crystal, symmetry, case, method, antimony heat of solution [eV], solution enthalpy ΔH_sol of Sb at the solid solubility limit [eV], ΔV per Sb atom [Å3], change in heat of solution ΔH_sol on going from the elemental reference to saturation [eV]
fluorite-type cobalt disilicide, -, dilute Sb impurity, r²SCAN, 1.48, 1.48, 10.0, 0.00
B20 CoSi, P213, dilute Sb solute, r²SCAN, 2.02, 2.21, 9.7, 0.19